{"compound": "Ru", "space_group": "P63/mmc", "system": "cleavage through a sheet of V on Ru sites in the (0001) plane, 3.95 V per nm² or 1 per 4 primitive cells of the plane, neutral cell, cut between atomic planes 2.13 Å apart", "method": "RPBE on rescaled r2SCAN geometries", "remark": "the same calculation in r2SCAN missed its lab check; may be of another magnetic state", "change in relaxed ideal work of fracture per V atom (energy at the new surface minus that in the bulk, negative if embrittling) [eV]": 0.09, "relative change in relaxed W_sep vs. the pure crystal [%]": 1.1}